Calculated properties

At the the study of a defect (r2SCAN, against HSE06's band edges, with one trapped carrier's self-interaction removed) level, an interstitial lithium atom in stishovite (silica) shows an E$_{form}$ (mid-gap Fermi level, growth conditions favoring the defect) of 3.43 eV and an interstitial formation energy at mid-gap (elemental reference) of 1.27 eV.
According to r2SCAN, TiAl2Si (P42/mmc) has a shear modulus of 103 GPa and an E of 243 GPa.
According to r2SCAN, rhombohedral barium cyanamide (no spin) has a volume of 20.0 Å3/atom.
At the r2SCAN+rVV10 level, Cs2RbLi2Te2 (I4/mmm) shows a mass density of 3.52 g cm⁻³, an energy relative to competing phases of 54 meV/atom, an E$_{coh}$ per atom of 2.56 eV/atom and a DOS at E$_{F}$ of 0.18 per eV per atom.
At the r2SCAN+rVV10 level, Sc$_{2}$O$_{2}$Te (No. 11) shows a volume of 16.9 Å3/atom.
According to r2SCAN, the (11-20) ScGaO$_{3}$ surface (No. 185) (remark: with the H2O split) has an E$_{ad}$ for H$_{2}$O adsorption of -1.38 eV.
At the r2SCAN level, Ti$_{6}$O$_{7}$ (No. 225) shows a net magnetic moment μ of 0.00 μB/atom.
According to r2SCAN+rVV10, the (01-12) Ba$_{2}$SrTeO$_{6}$ surface (No. 148) (remark: from the mean of two faces 0.7 eV apart; about 1.3 eV less on a face of like energy) has a semilocal electron affinity χ = E$_{vac}$ − E$_{C}$ of 0.53 eV and an ionization energy (IE) calculated with a semilocal XC functional of 4.90 eV.
At the r2SCAN level, LiTa$_{5}$Os$_{4}$ (No. 12) shows a mass density of 17.59 g cm⁻³, an energy relative to competing phases of 114 meV/atom, an E$_{coh}$ per atom of 7.65 eV/atom and a DOS at E$_{F}$ of 0.45 per eV per atom.
According to r2SCAN, the (11-21) Sr$_{3}$GeO surface (No. 194) has a vacuum work function of 2.57 eV.
At the r2SCAN level, an interstitial hydrogen atom in Co$_{3}$Ni (No. 194) shows a binding energy E$_{b}$ of one inserted H atom of -0.16 eV, a partial atomic volume of a single added H atom of 2.4 Å³, a ΔM$_{tot}$ of the cell on adding one H atom of 0.28 μB and a total moment difference M$_{tot}$(host) − M$_{tot}$(host + one H atom) of -0.28 μB.
According to r2SCAN, ScGe$_{3}$Nb$_{10}$S$_{20}$ (No. 12) has a net magnetic moment μ of 0.00 μB/atom.
At the HSE06+D3 level, tungsten disulfide (WS$_{2}$) (No. 160) shows a calculated smallest direct gap of 2.50 eV, a calculated band gap with SOC of 1.18 eV, a mass density of 8.21 g cm⁻³ and an energy relative to competing phases of -910 meV/atom. When WS2 (R3m) is measured, the smallest direct gap is 2.06 eV (3R, 77 K, A exciton transition energy, exciton binding not added), the optical gap is 2.07 eV (3R) and the density is 7.73 g/cm³ (3R).
According to HSE06, DyYF$_{6}$ (No. 150) (remark: 4f levels left out) has a calculated band gap of 10.08 eV.
At the r2SCAN+rVV10 level, ScHf$_{3}$C$_{3}$ (No. 10) shows a net magnetic moment μ of 0.00 μB/atom.
According to HSE06, BaHf(BO$_{3}$)$_{2}$ (No. 148) has a net magnetic moment μ of 0.00 μB/atom.
At the r2SCAN+rVV10 level, BaAuC6 (R3m) shows a volume of 14.4 Å3/atom.
At the HSE06 level, Cs$_{2}$(SH)(SeH) (No. 6) shows a calculated smallest direct gap of 3.97 eV and a calculated band gap with SOC of 3.84 eV.
At the r2SCANh level, Ba$_{7}$CuAl$_{17}$Se$_{32}$ (No. 1) shows a calculated band gap with SOC of 2.77 eV, a mass density of 4.08 g cm⁻³ and an energy relative to competing phases of 34 meV/atom.
According to r2SCAN, TiZnGa$_{2}$ (No. 131) has a formation energy of -0.41 eV/atom.
According to DD-RSH-CAM with spin-orbit coupling, orthorhombic bismuth metasilicate (No. 36) has a calculated band gap of 4.67 eV.
At the r2SCAN level, ZnGa$_{2}$TeS$_{3}$ (No. 1) shows a calculated band gap of 2.11 eV.
At the HSE06 level, Gd$_{3}$ZrO$_{5}$N (No. 36) shows a volume of 14.5 Å3/atom.
At the r2SCAN level, the (210) Li$_{2}$MgNi surface (No. 216) (no spin) shows a surface energy per unit area of 0.85 J m-2.
At the r2SCAN level, the (051) TiW$_{4}$C$_{5}$ surface (No. 38) shows a surface energy per unit area of 3.01 J m-2.
At the G0W0 with the Bethe-Salpeter equation (from r2SCAN) level, H$_{8}$Si$_{9}$C$_{4}$O$_{15}$F$_{6}$ (No. 1) shows a calculated optical gap E$_{opt}$ from G_0W_0 plus the Bethe-Salpeter equation of 6.86 eV, a lowest direct exciton energy (G0W0+BSE) of 6.86 eV and a calculated electron–hole binding energy counted in the optical gap E$_{opt}$ of 0.75 eV.
According to r2SCANh, Fe$_{4}$Sb$_{2}$O$_{9}$ (No. 55) has a calculated band gap of 2.88 eV.
According to DD-r2SCANH, BeSiB$_{2}$P$_{4}$ (No. 82) has a calculated band gap of 1.74 eV.
At the r2SCAN level, the (30-1) SmEr$_{3}$S$_{6}$ surface (No. 11) shows a surface energy per unit area of 0.63 J m-2.
According to r2SCAN, Cu$_{2}$GeO$_{3}$ (No. 28) has a formation energy of -1.05 eV/atom.
According to DD-r2SCANH with spin-orbit coupling, MgPtMoO$_{6}$ (No. 149) has a calculated band gap of 2.72 eV.
At the r2SCAN+rVV10 level, Ca$_{15}$GeSi$_{16}$N$_{32}$ (No. 1) shows a volume of 12.2 Å3/atom.